Q: What does DFT (PBE) give for Li2Co3NbO8 (space group P63mc) (+2.4% uniaxial strain along [11-20], other dimensions held) (remark: doubtful)?
A: The m_h* (harmonic average over directions) is 4.118 m₀.

Task: estimate the DFT (PBEsol) result for B1 LiCl (+4.5% biaxial strain in the (110) plane) (remark: doubtful).
Answer: m_h* (harmonic average over directions) 1.100 m₀

Q: What does DFT (PBEsol) give for AuBiSSe (space group R3m, No. 160) (at 3 GPa) (remark: doubtful)?
A: The m_h* (harmonic average over directions) is 0.529 m₀.

Task: estimate the PBE+D3(BJ) result for fluorite-type HgF2 (at 2.5 GPa).
Answer: m_h* (harmonic average over directions) 2.620 m₀

Q: What does DFT (r2SCAN) give for rocksalt MgO (at 1.5 GPa)?
A: The m_h* (harmonic average over directions) is 0.896 m₀ and the melting temperature T_m is 3259 K.
In the lab, MgO (Fm-3m) at ambient pressure shows a melting point of 2800 °C (approximate).

Q: What does DFT (PBE) give for ordered Sn0.25Si0.75O2 (space group P3m1, No. 156)?
A: The m_h* (harmonic average over directions) is 2.165 m₀.

Q: What does DFT (PBEsol) give for ordered Al0.75Ga0.25P (space group P-43m, No. 215) (+1.6% biaxial strain in the (111) plane, other dimensions held)?
A: The m_h* (harmonic average over directions) is 0.301 m₀.

Q: What does DFT (PBE) give for SiO2 (space group P6222) (-0.8% biaxial strain in the (10-10) plane) (remark: doubtful)?
A: The m_h* (harmonic average over directions) is 2.529 m₀.

Q: What does DFT (PBEsol) give for ordered AlP0.5As0.5 (space group R3m, No. 160)?
A: The m_h* (harmonic average over directions) is 0.278 m₀.

Q: What does DFT (PBEsol) give for MgZn2O3 (space group P3m1, No. 156) (+1.2% biaxial strain in the (0001) plane)?
A: The m_h* (harmonic average over directions) is 0.740 m₀, the strain energy per atom is 2.037 meV per atom and the mean in-plane stress σ_∥ (positive = tensile) is 2.402 GPa.

Q: What does DFT (PBE) give for SrMgHfPbO6 (space group Pmm2)?
A: The m_h* (harmonic average over directions) is 2.002 m₀.

Task: estimate the GLLB-SC result for TaNbO5 (space group Pm, No. 6) (-2.25% uniaxial strain along [100], other dimensions held) (remark: doubtful).
Answer: m_h* (harmonic average over directions) 1.990 m₀

Q: What does PBEsol+D3(BJ) give for CaZn2P2 (space group P-3m1, No. 164) (+1% biaxial strain in the (0001) plane)?
A: The m_h* (harmonic average over directions) is 0.245 m₀, the strain energy per atom is 1.893 meV per atom and the mean in-plane stress σ_∥ (positive = tensile) is 1.899 GPa.

Q: What does DFT (PBE) give for Sr2PbTi3O9 (space group P4/mmm, No. 123) (+1% biaxial strain in the (001) plane, other dimensions held) (remark: doubtful)?
A: The m_h* (harmonic average over directions) is 1.543 m₀.

Q: What does DFT (r2SCAN) give for ordered Zr0.25Ti0.75O2 (space group Immm, No. 71)?
A: The m_h* (harmonic average over directions) is 2.169 m₀.

Task: estimate the DFT (PBE) result for In2GaAl3P6 (space group P-4m2, No. 115) (-3% biaxial strain in the (110) plane, other dimensions held).
Answer: m_h* (harmonic average over directions) 0.282 m₀